Relaxed structures from a DFT study of these cases, among others:
- the reaction HCl(g) → HCl(surface, split or whole) on hydroxylated α-Al2O3(0001), with 15.3 bridging OH per nm², after adsorbing 0.7 HCl per nm²
- the removal of one surface atom as H2O(g) on hydroxylated α-Al2O3(0001), with 15.3 bridging OH per nm², after adsorbing 0.7 HCl per nm²
- the reaction HCl(g) → HCl(surface, split or whole) on hydroxylated α-Al2O3(0001), with 15.3 bridging OH per nm², after adsorbing 1.5 HCl per nm²
- the removal of one surface atom as H2O(g) on hydroxylated α-Al2O3(0001), with 15.3 bridging OH per nm², after adsorbing 1.5 HCl per nm²
- the reaction HCl(g) → HCl(surface, split or whole) on hydroxylated α-Al2O3(0001), with 15.3 bridging OH per nm², after adsorbing 2.9 HCl per nm²
- the removal of one surface atom as H2O(g) on hydroxylated α-Al2O3(0001), with 15.3 bridging OH per nm², after adsorbing 2.9 HCl per nm²
- the removal of one surface atom as AlCl3(g) on hydroxylated α-Al2O3(0001), with 15.3 bridging OH per nm², after adsorbing 2.9 HCl per nm²
- the reaction HCl(g) → HCl(surface, split or whole) on hydroxylated α-Al2O3(0001), with 15.3 bridging OH per nm², after adsorbing 4.4 HCl per nm²

They can include metastable forms and reference structures, such as a clean host or a free molecule. Learned potentials proposed many of the starting structures, and made any amorphous part.

The starting surface (Al49H21O84), relaxed in r2SCAN+rVV10 with the first 35 atoms held:
154
Lattice="12.5758 0 0 -6.2879 10.891 0 0 0 27" pbc="T T F"
Al 0.001 0 2
Al 8.085 1.556 2
Al 3.594 3.112 2
Al -0.897 4.668 2
Al 7.187 6.224 2
Al 2.696 7.78 2
Al -1.796 9.335 2
O 11.002 0.59 2.137
O 1.299 1.069 2.137
O 3.871 1.453 2.137
O 6.511 2.146 2.137
O 9.383 2.625 2.137
O -0.621 3.009 2.137
O 2.019 3.702 2.137
O 4.892 4.181 2.137
O 7.464 4.565 2.137
O -2.472 5.258 2.137
O 0.401 5.737 2.137
O 2.972 6.121 2.137
O 5.612 6.814 2.137
O -4.091 7.293 2.137
O -1.519 7.677 2.137
O 1.121 8.369 2.137
O 3.994 8.848 2.137
O 6.565 9.233 2.137
O -3.37 9.925 2.137
O -0.498 10.404 2.137
O 2.074 10.789 2.137
Al 5.391 1.038 3.002
Al 0.899 2.594 3.002
Al 8.984 4.149 3.002
Al 4.492 5.705 3.002
Al 0.001 7.261 3.002
Al -4.491 8.817 3.002
Al 3.594 10.373 3.002
Al 2.696 0.519 3.281
Al 10.78 2.075 3.281
Al 6.289 3.631 3.281
Al 1.797 5.187 3.281
Al -2.694 6.743 3.281
Al 5.39 8.299 3.281
Al 0.899 9.854 3.281
O 4.275 0.066 4.281
O 6.789 0.559 4.278
O 9.597 0.933 4.279
O -0.216 1.621 4.28
O 2.297 2.115 4.278
O 5.106 2.489 4.279
O 7.868 3.177 4.28
O 10.382 3.671 4.278
O 0.615 4.045 4.279
O 3.377 4.733 4.28
O 5.89 5.227 4.278
O 8.7 5.6 4.279
O -1.114 6.289 4.28
O 1.399 6.783 4.278
O 4.208 7.156 4.279
O 6.97 7.845 4.28
O -3.093 8.338 4.278
O -0.284 8.712 4.279
O 2.479 9.401 4.28
O 4.992 9.894 4.278
O -4.775 10.268 4.279
Al 8.086 1.555 5.151
Al 3.595 3.11 5.151
Al -0.897 4.666 5.151
Al 7.187 6.222 5.151
Al 2.696 7.778 5.151
Al -1.795 9.334 5.151
Al -6.287 10.89 5.151
Al 5.387 1.038 5.611
Al 0.896 2.594 5.611
Al 8.98 4.15 5.611
Al 4.489 5.706 5.611
Al -0.003 7.262 5.611
Al -4.494 8.818 5.611
Al 3.59 10.374 5.611
O 8.359 0.121 6.463
O 11.186 0.478 6.468
O 1.112 0.965 6.466
O 3.869 1.676 6.463
O 6.694 2.034 6.468
O 9.196 2.52 6.466
O -0.623 3.233 6.463
O 2.203 3.589 6.468
O 4.705 4.076 6.466
O 7.462 4.789 6.463
O -2.288 5.145 6.468
O 0.214 5.632 6.466
O 2.97 6.344 6.463
O 5.796 6.701 6.468
O 8.298 7.188 6.466
O -1.521 7.9 6.463
O 1.305 8.257 6.468
O 3.807 8.744 6.466
O 6.563 9.456 6.463
O -3.187 9.813 6.468
O -0.685 10.3 6.466
Al 2.696 0.518 7.386
Al 10.78 2.073 7.386
Al 6.289 3.63 7.386
Al 1.798 5.185 7.386
Al -2.693 6.741 7.387
Al 5.391 8.297 7.387
Al 0.899 9.852 7.387
Al 12.554 0.02 7.722
Al 8.062 1.576 7.722
Al 3.571 3.132 7.722
Al -0.921 4.688 7.722
Al 7.164 6.244 7.722
Al 2.673 7.8 7.722
Al -1.819 9.356 7.722
O 6.938 0.443 8.61
H 4.822 0.601 8.649
O 9.604 1.099 8.567
O -0.423 1.542 8.628
O 2.447 1.999 8.611
H 0.33 2.156 8.649
O 5.113 2.655 8.568
O 7.662 3.098 8.628
O -2.044 3.554 8.61
H 8.415 3.712 8.649
O 0.621 4.211 8.567
O 3.17 4.653 8.628
O 6.04 5.111 8.61
H 3.923 5.268 8.649
O 8.705 5.767 8.568
O -1.322 6.209 8.629
O 1.548 6.667 8.609
H -0.569 6.824 8.65
O 4.214 7.323 8.568
O 6.763 7.765 8.629
O -2.944 8.223 8.61
O -0.278 8.878 8.567
O 2.272 9.321 8.628
O 5.141 9.778 8.61
H 3.024 9.936 8.649
O -4.769 10.434 8.568
O -2.219 10.877 8.628
H 7.516 8.38 8.65
H 7.334 0.158 9.437
H 2.845 1.712 9.436
H -1.647 3.268 9.436
H 6.437 4.825 9.436
H 1.944 6.381 9.436
H -2.547 7.937 9.436
H 5.539 9.492 9.435
H 9.772 1.358 9.473
H 5.28 2.914 9.473
H 0.789 4.469 9.473
H 8.873 6.025 9.473
H 4.382 7.582 9.473
H -0.109 9.136 9.473
H -4.602 10.695 9.473

The surface at one coverage (Al49ClH22O84), relaxed in r2SCAN+rVV10 with the first 35 atoms held:
156
Lattice="12.5758 0 0 -6.2879 10.891 0 0 0 27" pbc="T T F"
Al 0.001 0 2
Al 8.085 1.556 2
Al 3.594 3.112 2
Al -0.897 4.668 2
Al 7.187 6.224 2
Al 2.696 7.78 2
Al -1.796 9.335 2
O 11.002 0.59 2.137
O 1.299 1.069 2.137
O 3.871 1.453 2.137
O 6.511 2.146 2.137
O 9.383 2.625 2.137
O -0.621 3.009 2.137
O 2.019 3.702 2.137
O 4.892 4.181 2.137
O 7.464 4.565 2.137
O -2.472 5.258 2.137
O 0.401 5.737 2.137
O 2.972 6.121 2.137
O 5.612 6.814 2.137
O -4.091 7.293 2.137
O -1.519 7.677 2.137
O 1.121 8.369 2.137
O 3.994 8.848 2.137
O 6.565 9.233 2.137
O -3.37 9.925 2.137
O -0.498 10.404 2.137
O 2.074 10.789 2.137
Al 5.391 1.038 3.002
Al 0.899 2.594 3.002
Al 8.984 4.149 3.002
Al 4.492 5.705 3.002
Al 0.001 7.261 3.002
Al -4.491 8.817 3.002
Al 3.594 10.373 3.002
Al 2.696 0.518 3.282
Al 10.783 2.075 3.28
Al 6.287 3.632 3.279
Al 1.797 5.187 3.28
Al -2.694 6.743 3.282
Al 5.391 8.298 3.281
Al 0.898 9.852 3.281
O 4.278 0.065 4.282
O 6.789 0.562 4.281
O 9.6 0.935 4.28
O -0.216 1.62 4.281
O 2.297 2.114 4.276
O 5.109 2.488 4.282
O 7.87 3.176 4.28
O 10.38 3.669 4.281
O 0.614 4.043 4.277
O 3.374 4.734 4.274
O 5.892 5.227 4.276
O 8.698 5.598 4.281
O -1.115 6.288 4.281
O 1.397 6.784 4.277
O 4.206 7.158 4.277
O 6.972 7.845 4.28
O -3.092 8.337 4.28
O -0.284 8.713 4.279
O 2.479 9.402 4.28
O 4.993 9.895 4.278
O -4.773 10.267 4.279
Al 8.088 1.556 5.135
Al 3.587 3.111 5.15
Al -0.894 4.667 5.153
Al 7.185 6.225 5.155
Al 2.692 7.779 5.153
Al -1.795 9.334 5.156
Al -6.282 10.888 5.154
Al 5.387 1.038 5.617
Al 0.897 2.591 5.614
Al 8.985 4.152 5.606
Al 4.482 5.717 5.604
Al -0.003 7.261 5.614
Al -4.491 8.814 5.616
Al 3.599 10.366 5.61
O 4.687 4.079 6.438
O 8.358 0.114 6.455
O 11.188 0.477 6.466
O 1.115 0.961 6.468
O 3.87 1.676 6.463
O 6.71 2.048 6.482
O 9.194 2.521 6.482
O -0.624 3.231 6.464
O 2.201 3.584 6.466
O 7.462 4.771 6.467
O -2.288 5.144 6.469
O 0.215 5.628 6.464
O 2.967 6.346 6.458
O 5.801 6.7 6.458
O 8.3 7.178 6.47
O -1.519 7.901 6.467
O 1.303 8.257 6.468
O 3.808 8.74 6.466
O 6.565 9.453 6.464
O -3.184 9.812 6.469
O -0.679 10.302 6.471
Al 6.235 3.655 7.335
Al 2.699 0.517 7.397
Al 10.799 2.071 7.392
Al 1.801 5.18 7.389
Al -2.69 6.74 7.398
Al 5.394 8.292 7.391
Al 0.896 9.842 7.4
Al 12.559 0.015 7.727
Al 8.092 1.525 7.684
Al 3.576 3.124 7.732
Al -0.914 4.69 7.724
Al 7.166 6.237 7.736
Al 2.675 7.794 7.726
Al -1.82 9.355 7.73
O 5.144 2.677 8.548
O 6.949 0.473 8.609
O 9.618 1.094 8.558
O -0.42 1.541 8.626
O 2.454 1.998 8.615
O 7.786 3.126 8.647
O -2.056 3.56 8.602
H 8.544 3.764 8.617
O 0.622 4.206 8.566
O 3.171 4.652 8.613
O 6.042 5.093 8.562
H 3.923 5.267 8.642
O 8.712 5.746 8.567
O -1.318 6.207 8.627
O 1.545 6.665 8.605
O 4.218 7.318 8.562
O 6.762 7.759 8.627
O -2.948 8.219 8.606
O -0.276 8.89 8.576
O 2.27 9.319 8.623
O 5.14 9.777 8.606
O -4.765 10.433 8.57
O -2.218 10.877 8.626
H 4.817 0.607 8.662
H 0.334 2.154 8.659
H -0.564 6.819 8.657
H 7.515 8.373 8.659
H 3.029 9.924 8.652
H 1.913 6.39 9.448
H 5.507 9.498 9.448
H 7.271 0.221 9.477
H 9.8 1.265 9.482
H 2.826 1.736 9.461
H 5.308 2.888 9.483
H -1.709 3.298 9.458
H 0.8 4.433 9.478
H 6.171 4.864 9.497
H 8.847 5.952 9.493
H 4.398 7.525 9.479
H -2.595 7.947 9.457
H -0.11 9.118 9.49
H -4.593 10.67 9.481
H 7.408 3.156 9.642
Cl 6.632 3.435 11.187

The surface at one coverage (Al49Cl2H23O84), relaxed in r2SCAN+rVV10 with the first 35 atoms held:
158
Lattice="12.5758 0 0 -6.2879 10.891 0 0 0 27" pbc="T T F"
Al 0.001 0 2
Al 8.085 1.556 2
Al 3.594 3.112 2
Al -0.897 4.668 2
Al 7.187 6.224 2
Al 2.696 7.78 2
Al -1.796 9.335 2
O 11.002 0.59 2.137
O 1.299 1.069 2.137
O 3.871 1.453 2.137
O 6.511 2.146 2.137
O 9.383 2.625 2.137
O -0.621 3.009 2.137
O 2.019 3.702 2.137
O 4.892 4.181 2.137
O 7.464 4.565 2.137
O -2.472 5.258 2.137
O 0.401 5.737 2.137
O 2.972 6.121 2.137
O 5.612 6.814 2.137
O -4.091 7.293 2.137
O -1.519 7.677 2.137
O 1.121 8.369 2.137
O 3.994 8.848 2.137
O 6.565 9.233 2.137
O -3.37 9.925 2.137
O -0.498 10.404 2.137
O 2.074 10.789 2.137
Al 5.391 1.038 3.002
Al 0.899 2.594 3.002
Al 8.984 4.149 3.002
Al 4.492 5.705 3.002
Al 0.001 7.261 3.002
Al -4.491 8.817 3.002
Al 3.594 10.373 3.002
Al 2.696 0.52 3.282
Al 10.78 2.073 3.281
Al 6.288 3.628 3.283
Al 1.8 5.186 3.281
Al -2.693 6.744 3.278
Al 5.388 8.3 3.279
Al 0.899 9.855 3.281
O 4.276 0.065 4.28
O 6.787 0.559 4.279
O 9.595 0.935 4.277
O -0.213 1.622 4.279
O 2.299 2.114 4.28
O 5.107 2.489 4.279
O 7.871 3.178 4.282
O 10.383 3.673 4.28
O 0.619 4.045 4.279
O 3.38 4.731 4.282
O 5.891 5.228 4.28
O 8.704 5.602 4.283
O -1.113 6.287 4.28
O 1.397 6.779 4.278
O 4.21 7.154 4.281
O 6.969 7.845 4.275
O -3.093 8.336 4.28
O -0.286 8.709 4.279
O 2.474 9.401 4.273
O 4.992 9.895 4.275
O -4.778 10.267 4.28
Al -0.89 4.665 5.137
Al 7.184 6.224 5.136
Al 12.571 0.002 5.157
Al 8.082 1.555 5.158
Al 3.599 3.109 5.158
Al 2.692 7.779 5.15
Al -1.794 9.337 5.157
Al 5.389 1.034 5.619
Al 0.907 2.583 5.614
Al 8.988 4.143 5.615
Al 4.491 5.704 5.619
Al 0.003 7.261 5.607
Al -4.495 8.83 5.6
Al 3.584 10.383 5.606
O 3.789 8.742 6.434
O 8.358 0.123 6.462
O 11.189 0.476 6.458
O 1.115 0.951 6.47
O 3.872 1.675 6.468
O 6.695 2.032 6.47
O 9.203 2.519 6.47
O -0.623 3.222 6.455
O 2.208 3.587 6.468
O 4.713 4.076 6.473
O 7.462 4.782 6.456
O -2.271 5.157 6.477
O 0.215 5.629 6.48
O 2.97 6.342 6.461
O 5.811 6.71 6.482
O 8.279 7.192 6.459
O -1.521 7.883 6.467
O 1.302 8.25 6.466
O 6.561 9.439 6.463
O -3.183 9.809 6.463
O -0.683 10.287 6.469
Al -2.726 6.761 7.343
Al 5.339 8.317 7.341
Al 2.701 0.512 7.403
Al 10.78 2.058 7.403
Al 6.289 3.619 7.409
Al 1.818 5.182 7.4
Al 0.905 9.847 7.399
Al 12.556 0.007 7.74
Al 8.063 1.571 7.734
Al 3.575 3.127 7.735
Al -0.887 4.632 7.687
Al 7.198 6.188 7.697
Al 2.683 7.793 7.731
Al -1.813 9.35 7.74
O 8.749 5.782 8.543
O 4.241 7.337 8.542
O 6.931 0.437 8.603
O 9.608 1.107 8.57
O -0.426 1.533 8.622
O 2.441 1.995 8.605
O 5.116 2.666 8.579
O 7.661 3.096 8.623
O -2.035 3.581 8.604
O 0.636 4.206 8.562
O 3.175 4.654 8.624
O 6.06 5.136 8.617
O -1.2 6.237 8.63
O 1.545 6.67 8.608
H -0.435 6.867 8.604
O 6.881 7.788 8.647
O -2.948 8.207 8.57
H 7.642 8.422 8.614
O -0.271 8.855 8.567
O 2.275 9.317 8.611
O 5.138 9.758 8.555
O -4.761 10.412 8.566
O -2.217 10.87 8.626
H 4.825 0.591 8.666
H 0.333 2.139 8.662
H 8.413 3.709 8.67
H 3.92 5.276 8.673
H 3.03 9.928 8.65
H 7.267 0.172 9.463
H 9.788 1.288 9.493
H 2.776 1.726 9.464
H 5.285 2.882 9.496
H -1.738 3.338 9.484
H 0.817 4.372 9.486
H 6.372 4.899 9.494
H 8.922 5.96 9.485
H 1.882 6.43 9.476
H 4.41 7.549 9.48
H -2.792 7.971 9.501
H -0.126 9.044 9.495
H 5.256 9.522 9.493
H -4.621 10.588 9.498
H -1.577 6.265 9.654
H 6.489 7.832 9.655
Cl -2.327 6.509 11.149
Cl 5.659 8.134 11.136

The surface at one coverage (Al49Cl4H25O84), relaxed in r2SCAN+rVV10 with the first 35 atoms held:
162
Lattice="12.5758 0 0 -6.2879 10.891 0 0 0 27" pbc="T T F"
Al 0.001 0 2
Al 8.085 1.556 2
Al 3.594 3.112 2
Al -0.897 4.668 2
Al 7.187 6.224 2
Al 2.696 7.78 2
Al -1.796 9.335 2
O 11.002 0.59 2.137
O 1.299 1.069 2.137
O 3.871 1.453 2.137
O 6.511 2.146 2.137
O 9.383 2.625 2.137
O -0.621 3.009 2.137
O 2.019 3.702 2.137
O 4.892 4.181 2.137
O 7.464 4.565 2.137
O -2.472 5.258 2.137
O 0.401 5.737 2.137
O 2.972 6.121 2.137
O 5.612 6.814 2.137
O -4.091 7.293 2.137
O -1.519 7.677 2.137
O 1.121 8.369 2.137
O 3.994 8.848 2.137
O 6.565 9.233 2.137
O -3.37 9.925 2.137
O -0.498 10.404 2.137
O 2.074 10.789 2.137
Al 5.391 1.038 3.002
Al 0.899 2.594 3.002
Al 8.984 4.149 3.002
Al 4.492 5.705 3.002
Al 0.001 7.261 3.002
Al -4.491 8.817 3.002
Al 3.594 10.373 3.002
Al 2.695 0.518 3.284
Al 10.783 2.074 3.281
Al 6.289 3.63 3.279
Al 1.795 5.187 3.28
Al -2.691 6.743 3.281
Al 5.389 8.301 3.28
Al 0.898 9.852 3.281
O 4.278 0.066 4.281
O 6.789 0.561 4.279
O 9.599 0.934 4.278
O -0.212 1.62 4.28
O 2.299 2.115 4.28
O 5.111 2.491 4.283
O 7.871 3.176 4.28
O 10.381 3.667 4.277
O 0.618 4.042 4.28
O 3.379 4.734 4.277
O 5.891 5.229 4.284
O 8.698 5.598 4.279
O -1.118 6.288 4.274
O 1.4 6.782 4.274
O 4.208 7.155 4.285
O 6.97 7.844 4.278
O -3.095 8.336 4.281
O -0.286 8.712 4.278
O 2.478 9.402 4.275
O 4.995 9.893 4.279
O -4.775 10.266 4.279
Al 8.087 1.554 5.141
Al 3.592 3.112 5.141
Al 7.193 6.228 5.139
Al 0.005 0.002 5.159
Al -0.897 4.666 5.154
Al 2.683 7.782 5.157
Al -1.796 9.335 5.162
Al 5.393 1.028 5.618
Al 0.9 2.591 5.623
Al 8.995 4.14 5.606
Al 4.488 5.716 5.605
Al -0.011 7.268 5.612
Al -4.484 8.816 5.61
Al 3.594 10.375 5.607
O 0.202 5.629 6.437
O 3.796 8.736 6.447
O 8.357 0.11 6.455
O 11.195 0.473 6.461
O 1.121 0.958 6.473
O 3.87 1.672 6.457
O 6.711 2.039 6.475
O 9.199 2.512 6.478
O -0.622 3.228 6.46
O 2.221 3.598 6.48
O 4.695 4.083 6.463
O 7.458 4.76 6.459
O -2.289 5.137 6.463
O 2.975 6.33 6.471
O 5.813 6.709 6.482
O 8.291 7.173 6.474
O -1.529 7.9 6.464
O 1.307 8.249 6.462
O 6.57 9.44 6.467
O -3.186 9.815 6.465
O -0.678 10.293 6.47
Al 5.352 8.321 7.34
Al 2.7 0.51 7.418
Al 10.803 2.068 7.405
Al 6.257 3.63 7.356
Al 1.753 5.201 7.356
Al -2.679 6.729 7.41
Al 0.898 9.83 7.412
Al 12.564 0.016 7.745
Al 8.097 1.517 7.694
Al 3.603 3.081 7.705
Al -0.908 4.681 7.737
Al 7.199 6.172 7.696
Al -1.82 9.346 7.739
Al 2.685 7.779 7.751
O 5.153 2.673 8.544
O 0.648 4.223 8.542
O 6.945 0.462 8.6
O 9.622 1.089 8.563
O -0.419 1.539 8.624
O 2.463 2.022 8.613
O 7.771 3.117 8.626
O -2.05 3.556 8.603
H 8.542 3.739 8.613
O 3.282 4.673 8.648
O 6.048 5.113 8.585
H 4.043 5.303 8.629
O 8.719 5.741 8.564
O -1.319 6.207 8.605
O 1.562 6.644 8.571
O 4.267 7.329 8.561
O 6.912 7.788 8.63
O -2.99 8.227 8.573
H 7.73 8.359 8.592
O -0.28 8.878 8.573
O 2.274 9.309 8.616
O 5.155 9.754 8.568
O -4.758 10.439 8.578
O -2.218 10.872 8.621
H 4.824 0.59 8.677
H 0.323 2.163 8.684
H -0.575 6.827 8.669
H 3.022 9.927 8.663
H 7.211 0.235 9.495
H 9.8 1.248 9.491
H 2.745 1.798 9.504
H 5.33 2.829 9.492
H -1.742 3.334 9.486
H 0.824 4.412 9.485
H 6.203 4.868 9.515
H 8.862 5.943 9.499
H 1.673 6.407 9.509
H 4.39 7.533 9.5
H -2.821 8.002 9.498
H -0.116 9.031 9.505
H 5.314 9.546 9.502
H -4.616 10.614 9.51
H 6.56 7.845 9.619
H 7.377 3.131 9.689
H 2.874 4.702 9.695
Cl 6.636 3.313 11.127
Cl 2.073 4.927 11.122
Cl 5.895 8.19 11.226
H 7.729 7.532 11.541
Cl -3.573 7.094 11.564

The surface at one coverage (Al49Cl6H27O84), relaxed in r2SCAN+rVV10 with the first 35 atoms held:
166
Lattice="12.5758 0 0 -6.2879 10.891 0 0 0 27" pbc="T T F"
Al 0.001 0 2
Al 8.085 1.556 2
Al 3.594 3.112 2
Al -0.897 4.668 2
Al 7.187 6.224 2
Al 2.696 7.78 2
Al -1.796 9.335 2
O 11.002 0.59 2.137
O 1.299 1.069 2.137
O 3.871 1.453 2.137
O 6.511 2.146 2.137
O 9.383 2.625 2.137
O -0.621 3.009 2.137
O 2.019 3.702 2.137
O 4.892 4.181 2.137
O 7.464 4.565 2.137
O -2.472 5.258 2.137
O 0.401 5.737 2.137
O 2.972 6.121 2.137
O 5.612 6.814 2.137
O -4.091 7.293 2.137
O -1.519 7.677 2.137
O 1.121 8.369 2.137
O 3.994 8.848 2.137
O 6.565 9.233 2.137
O -3.37 9.925 2.137
O -0.498 10.404 2.137
O 2.074 10.789 2.137
Al 5.391 1.038 3.002
Al 0.899 2.594 3.002
Al 8.984 4.149 3.002
Al 4.492 5.705 3.002
Al 0.001 7.261 3.002
Al -4.491 8.817 3.002
Al 3.594 10.373 3.002
Al 2.696 0.518 3.279
Al 10.78 2.075 3.278
Al 6.289 3.633 3.28
Al 1.797 5.189 3.281
Al -2.694 6.742 3.282
Al 5.39 8.296 3.284
Al 0.902 9.851 3.282
O 4.28 0.064 4.281
O 6.787 0.558 4.282
O 9.602 0.933 4.282
O -0.215 1.621 4.275
O 2.298 2.113 4.281
O 5.107 2.485 4.283
O 7.866 3.175 4.275
O 10.381 3.669 4.278
O 0.612 4.041 4.281
O 3.375 4.733 4.274
O 5.89 5.225 4.278
O 8.696 5.599 4.279
O -1.114 6.289 4.275
O 1.4 6.782 4.279
O 4.205 7.155 4.279
O 6.974 7.845 4.279
O -3.092 8.341 4.28
O -0.281 8.714 4.278
O 2.482 9.401 4.28
O 4.993 9.895 4.279
O -4.768 10.271 4.282
Al 8.087 1.555 5.141
Al 3.592 3.116 5.146
Al -1.789 9.332 5.142
Al -6.287 10.889 5.137
Al -0.903 4.672 5.157
Al 7.183 6.226 5.163
Al 2.696 7.78 5.165
Al 5.398 1.032 5.611
Al 0.896 2.605 5.602
Al 8.978 4.161 5.602
Al 4.488 5.714 5.61
Al 0.006 7.255 5.616
Al -4.484 8.805 5.621
Al 3.598 10.362 5.622
O 4.693 4.064 6.447
O -1.526 7.888 6.447
O 6.567 9.448 6.45
O 8.359 0.114 6.46
O 11.204 0.489 6.475
O 1.096 0.97 6.463
O 3.869 1.655 6.466
O 6.706 2.036 6.479
O 9.178 2.52 6.452
O -0.624 3.212 6.467
O 2.211 3.586 6.471
O 7.462 4.774 6.466
O -2.287 5.136 6.462
O 0.212 5.614 6.454
O 2.971 6.333 6.472
O 5.799 6.698 6.462
O 8.306 7.175 6.469
O 1.31 8.255 6.463
O 3.814 8.733 6.468
O -3.168 9.826 6.481
O -0.683 10.299 6.489
Al 2.661 0.534 7.348
Al 10.743 2.088 7.341
Al 6.261 3.641 7.359
Al 1.784 5.186 7.391
Al -2.694 6.723 7.421
Al 5.391 8.283 7.425
Al 0.916 9.836 7.424
Al 8.095 1.526 7.707
Al 3.599 3.1 7.721
Al -0.908 4.675 7.74
Al 7.166 6.233 7.748
Al -1.788 9.286 7.694
Al 6.302 10.839 7.698
Al 2.679 7.786 7.75
O 9.645 1.113 8.541
O 5.147 2.643 8.546
O -4.72 10.456 8.544
O 4.198 0.021 8.647
O 6.945 0.469 8.618
H 4.973 0.642 8.625
O -0.293 1.568 8.645
O 2.458 1.996 8.579
H 0.46 2.215 8.619
O 7.759 3.117 8.63
O 10.534 3.532 8.567
H 8.513 3.753 8.604
O 0.64 4.191 8.565
O 3.234 4.655 8.619
O 6.026 5.089 8.559
H 3.99 5.28 8.61
O 8.71 5.752 8.58
O -1.319 6.193 8.61
O 1.533 6.654 8.576
O 4.219 7.325 8.588
O 6.763 7.753 8.616
O -2.931 8.235 8.603
O -0.262 8.889 8.556
O 2.28 9.319 8.621
O 5.155 9.798 8.587
H -0.568 6.804 8.674
H 7.509 8.365 8.708
H 3.041 9.92 8.682
H 7.223 0.218 9.505
H 9.812 1.277 9.487
H 2.601 1.778 9.515
H 5.306 2.841 9.49
H -1.913 3.319 9.504
H 0.765 4.4 9.504
H 6.157 4.868 9.498
H 8.855 5.953 9.507
H 1.682 6.458 9.511
H 4.376 7.537 9.512
H -2.625 8.027 9.499
H -0.163 8.93 9.512
H 5.376 9.578 9.508
H -4.576 10.594 9.497
H 3.82 0.055 9.634
H -0.664 1.572 9.641
H 7.346 3.167 9.732
H 2.792 4.706 9.989
Cl 6.611 3.412 11.111
Cl 3.006 0.301 11.193
Cl 11.078 1.762 11.18
Cl 2.175 4.927 11.222
Cl -1.549 8.416 11.537
H -2.271 9.555 11.527
H 5.263 10.719 11.604
Cl 5.615 9.436 11.658
